| Compound | Symmetry | Case | Functional | Remark | Isotropic ⁴³Ca hyperfine coupling a [MHz] | Anisotropic ⁴³Ca hyperfine constant b (A∥ = a + 2b) [MHz] |
|---|---|---|---|---|---|---|
| wurtzite GaN | P63mc | Ca on Ga's site next to Fe on Ga's site, charge -1, spin 5/2, about Cs symmetry, nucleus: Ca with 4 N at 2.22 to 2.24 Å, part of the defect, 3.17 Å from the atom with the most spin | r²SCAN on HSE06 geometries | the isotropic part lacks core polarization | -0.74 | -0.18 |